Calculated properties

indium bismuth selenide (In₂BiSe) (space group R3̄m, rhombohedral) (same cell size and shape as In₂BiTe) was studied in DFT (LDA), where its density of states N(E) averaged over approximately EF ± 0.2 eV equals 0.433 states/eV per atom, its mean Fermi velocity ⟨vF⟩ equals 8.500 10⁵ m/s, its modulus of rigidity (Hill average) equals 14.94 GPa, its Hill-averaged Young's modulus equals 39.69 GPa, its stiffness matrix element C11 equals 56.18 GPa and its stiffness matrix element C12 equals 29.02 GPa. Within r2SCAN+rVV10, As₂S₂Te (space group I4/mmm, tetragonal) (same cell size and shape as Sb₂S₂Te) is found to have a density of states N(E) averaged over approximately EF ± 0.2 eV of 0.416 states/eV per atom. Within optB88-vdW, the Cd-Sn-Bi compound CdSnBi₂ (space group Pmmn, orthorhombic) (same cell size and shape as HgSnBi₂) is found to have a density of states N(E) averaged over approximately EF ± 0.2 eV of 0.481 states/eV per atom. Within PBEsol+SOC, the Ru-Co-Ag compound Ru₂Co₂Ag (space group I4mm, tetragonal) is found to have a density of states N(E) averaged over approximately EF ± 0.2 eV of 1.280 states/eV per atom, a largest on-site spin moment of 0.748 Bohr magnetons and a magnitude of the largest atomic orbital magnetic moment of 0.028 Bohr magnetons. Within vdW-DF2, scandium antimonide (ScSb) (space group P6₃/mmc, hexagonal) (NiAs-type input structure) is found to have a density of states N(E) averaged over approximately EF ± 0.2 eV of 0.236 states/eV per atom, a mean Fermi velocity ⟨vF⟩ of 4.079 10⁵ m/s, a modulus of rigidity (Hill average) of 36.29 GPa, a Hill-averaged Young's modulus of 89.65 GPa, an energy relative to the rock-salt phase of -12.56 meV/atom and an isotropic Poisson ratio (VRH) of 0.235. CuZn5Ga4 (space group R-3m) was studied in DFT (r2SCAN), where its density of states N(E) averaged over approximately EF ± 0.2 eV equals 0.245 states/eV per atom. Measurements on SrFeO3 (Pm-3m) find an ordered moment of 2.7 μB (perovskite, for Fe, 77 K, helical spin structure). Within DFT (r2SCAN), cubic perovskite SrFeO3 (space group Pm-3m) is found to have a density of states N(E) averaged over approximately EF ± 0.2 eV of 0.165 states/eV per atom, a near-EF spin polarization of 16.20 % and a largest on-site spin moment of 3.362 Bohr magnetons. Within r2SCAN+rVV10, the Lu-Pd-Ni compound Lu₃PdNi₂ (space group P4/mmm, tetragonal) (same cell size and shape as Sc₃PdNi₂) is found to have a density of states N(E) averaged over approximately EF ± 0.2 eV of 0.490 states/eV per atom. the Lu-Ti-Ir compound LuTi₂Ir₂ (space group I4/mmm, tetragonal) was studied in hybrid DFT (HSE06), where its density of states N(E) averaged over approximately EF ± 0.2 eV equals 0.734 states/eV per atom. the Au-Zn compound AuZn₂ (space group Immm, orthorhombic) was studied in MS-PBEl, where its density of states N(E) averaged over approximately EF ± 0.2 eV equals 0.253 states/eV per atom and its mean Fermi velocity ⟨vF⟩ equals 12.12 10⁵ m/s. Within SCAN, LaBi (space group P4/mmm) (at 4.5 GPa) is found to have a density of states N(E) averaged over approximately EF ± 0.2 eV of 0.380 states/eV per atom. Within HSEsol, the Ti-Mo compound Ti₃Mo₄ (space group I4/mmm, tetragonal) (-1.6% isotropic strain within the (001) plane) is found to have a density of states N(E) averaged over approximately EF ± 0.2 eV of 0.754 states/eV per atom, an elastic strain energy of 9.413 meV/atom and an average in-plane stress (tensile positive) of -6.598 GPa.